Simulation summary

When a Sc atom occupying a Ca lattice site (Sc_Ca) in tetragonal Ca4GeP (P4/mmm) (on 1 of 16 sublattice sites) is calculated with HSE06 hybrid DFT (remark: doubtful: it includes the strain energy of another functional's geometry), the substitution energy is 0.56 eV.
When a Cl atom occupying an O lattice site (Cl_O) in monoclinic Sn2OF5 (C2/m) (on 1 of 4 sublattice sites) is calculated with DFT-LDA (remark: doubtful: it includes the strain energy of another functional's geometry), the substitution energy is 3.69 eV.
We ran DFT (PBEsol) on a Ti atom occupying a W lattice site (Ti_W) in rhombohedral hafnium niobium tungsten carbide (HfNb3WC5) (R3m) (on 1 of 4 sublattice sites) and found that its substitution energy is -2.61 eV.
When a Ge atom occupying a Ga lattice site (Ge_Ga) in rhombohedral Sc4Pd2CuGa intermetallic (R-3m) (on 1 of 4 sublattice sites) is calculated with BEEF-vdW (remark: doubtful: it includes the strain energy of another functional's geometry), the substitution energy is -0.23 eV.
We ran HSE06 hybrid DFT on a Ga atom occupying an Au lattice site (Ga_Au) in orthorhombic AuCu intermetallic (Pmma) (on 1 of 16 sublattice sites) and found that its substitution energy is -0.25 eV.
We ran PET-OMAD-S (machine-learned potential) on an In atom occupying a Ge lattice site (In_Ge) (site 1 of 3) in monoclinic Sn3Ge3Si10 (Cm) (on 1 of 6 sublattice sites) and found that its substitution energy is 0.78 eV.
When a Zn atom occupying a Ga lattice site (Zn_Ga) (site 2 of 2) in orthorhombic indium gallium aluminum antimonide (InGaAl2Sb4) (Amm2) (on 1 of 4 sublattice sites) is calculated with DFT (PBEsol), the substitution energy is 0.45 eV.
We ran r²SCAN+rVV10 on a Ga atom occupying an Ir lattice site (Ga_Ir) in B2 IrAl (on 1 of 16 sublattice sites) and found that its substitution energy is 2.77 eV.
When a Hf atom occupying a U lattice site (Hf_U) in tetragonal USbTe (P4/nmm) (on 1 of 8 sublattice sites) is calculated with DFT (PBEsol), the substitution energy is -0.14 eV.
When Bi substituting for Se (4-fold site) in CsYZnSe3 (Cmcm) (1 in 18) is calculated with HSE06 hybrid DFT (remark: doubtful: it includes the strain energy of another functional's geometry), the substitution energy is 3.65 eV.
When a P atom occupying a Cu lattice site (P_Cu) in chalcopyrite CuBSe2 (on 1 of 8 sublattice sites) is calculated with DFT (PBEsol), the substitution energy is 2.93 eV.
We ran SevenNet-l3i5 (machine-learned potential) on a Zr atom occupying a W lattice site (Zr_W) in orthorhombic tungsten diphosphide (Cmc2_1) (on 1 of 12 sublattice sites) and found that its substitution energy is -1.08 eV.
When P substituting for S (site 1 of 3) in WSn3S5Se3 (Cm) (1 in 10) is calculated with HSE06 hybrid DFT (remark: doubtful: the cell isn't fully relaxed), the substitution energy is 1.27 eV.
We ran DFT (PBEsol) on Ti substituting for Ta in Li2TaBiO6 (R3) (1 in 4) and found that its substitution energy is 2.43 eV.
We ran DFT-LDA on a Sb atom occupying a Sn lattice site (Sb_Sn) in tetragonal barium iridium tin silicide (Ba2Ir2SnSi) (P4mm) (on 1 of 4 sublattice sites) (remark: doubtful: it includes the strain energy of another functional's geometry) and found that its substitution energy is 0.24 eV.
We ran vdW-DF-cx on P substituting for Se (site 1 of 4) in HfSn3Se8 (P-1) (1 in 16) (remark: doubtful: it includes the strain energy of another functional's geometry) and found that its substitution energy is 1.92 eV.
We ran optPBE-vdW on Bi substituting for Sb in Zr5Al2Sb (Fmmm) (1 in 4) (remark: doubtful: it includes the strain energy of another functional's geometry) and found that its substitution energy is 0.84 eV.
We ran MS-PBEl on a Pb atom occupying a vanadium lattice site (Pb_V) in CsCl-type VRu (on 1 of 16 sublattice sites) (remark: doubtful: it includes the strain energy of another functional's geometry) and found that its substitution energy is 1.84 eV.
When an As atom occupying a P lattice site (As_P) in trigonal tantalum cobalt phosphide (TaCo2P2) (P-3m1) (on 1 of 12 sublattice sites) is calculated with PET-OMAD-S (machine-learned potential), the substitution energy is 1.31 eV.
When a Re atom occupying a Nb lattice site (Re_Nb) in cubic double perovskite strontium aluminum niobate (on 1 of 4 sublattice sites) is calculated with r2SCAN meta-GGA (remark: doubtful: two programs disagree under PBEsol), the substitution energy is 5.68 eV.
When a Pd atom occupying an Au lattice site (Pd_Au) (6-fold site) in monoclinic Ca2Au9Sn intermetallic (C2/m) (on 1 of 27 sublattice sites) is calculated with DFT (PBEsol), the substitution energy is -0.29 eV.
When a Pb atom occupying an In lattice site (Pb_In) in cubic La7In intermetallic (Fm-3m) (on 1 of 4 sublattice sites) is calculated with BEEF-vdW, the substitution energy is -0.14 eV.
When a Ge atom occupying a Si lattice site (Ge_Si) in tetragonal lanthanum gold silicide (LaAu6Si2) (P4/mmm) (on 1 of 8 sublattice sites) is calculated with PET-MAD-S 1.6 (machine-learned potential), the substitution energy is 0.32 eV.
When a Tl atom occupying an In lattice site (Tl_In) in rhombohedral lanthanum indium oxide (La3InO) (R-3m) (on 1 of 7 sublattice sites) is calculated with optB88-vdW (remark: doubtful: it includes the strain energy of another functional's geometry), the substitution energy is 0.26 eV.
When a S atom occupying a P lattice site (S_P) in monoclinic Mg2Si2PAs3 (C2) (on 1 of 4 sublattice sites) is calculated with HSE06 hybrid DFT (remark: doubtful: it includes the strain energy of another functional's geometry), the substitution energy is 0.63 eV.
When a Pt atom occupying a Rh lattice site (Pt_Rh) (site 1 of 2) in tetragonal Ti2CrRh2CoAl2 (P-4m2) (on 1 of 8 sublattice sites) is calculated with mBEEF (remark: doubtful: it includes the strain energy of another functional's geometry), the substitution energy is -0.09 eV.
When Ge substituting for Al in Sc2AlSi2 (P4/mbm) (1 in 6) is calculated with r²SCAN+SOC, the substitution energy is 0.99 eV.
We ran r2SCAN meta-GGA on an Ag atom occupying a Ni lattice site (Ag_Ni) (6-fold site) in hexagonal HfNiAl intermetallic (P-62m) (on 1 of 9 sublattice sites) and found that its substitution energy is 2.00 eV.
We ran BEEF-vdW on a Ga atom occupying an In lattice site (Ga_In) (4-fold site) in orthorhombic scandium indium sulfide (ScIn2S4) (Imma) (on 1 of 8 sublattice sites) (remark: doubtful: it includes the strain energy of another functional's geometry) and found that its substitution energy is -0.16 eV.
When W substituting for Pt in PtIn2 (Fm-3m) (1 in 8) is calculated with PET-OMAD-S (machine-learned potential), the substitution energy is 4.51 eV.
We ran DFT (PBEsol) on a Mg atom occupying a Fe lattice site (Mg_Fe) in L12 FePt3 (on 1 of 8 sublattice sites) (remark: not the ground state) and found that its substitution energy is -1.85 eV.
When an As atom occupying a S lattice site (As_S) (site 2 of 3) in a sheet of HfPt2S3Se3 (on 1 of 9 sublattice sites) is calculated with TM (remark: doubtful: it includes the strain energy of another functional's geometry), the substitution energy is 0.52 eV.